DFT results

Within AM05, Ba₂ScTaO₆ [Pmm2] (remark: doubtful: it includes the strain energy of another functional's geometry) is found to have an E_form of -3.11 eV/atom.
Within MACE-MPA-0 (machine-learned potential), DyRbSe₂ [R-3m] is found to have an elastic modulus C44 of 20.65 GPa, a ν_VRH of 0.233, a polycrystalline longitudinal sound velocity of 3.480 km s⁻¹, a polycrystalline transverse sound velocity of 2.053 km s⁻¹ and a Debye temperature from elastic constants of 214.7 K.